Calculated properties

Crystal  Space group  Method  Density of electronic states g(E) within roughly 0.4 eV on either side of the Fermi level [states/eV per atom]
Y₆AsSe₅  C2/m  HSEsol  0.379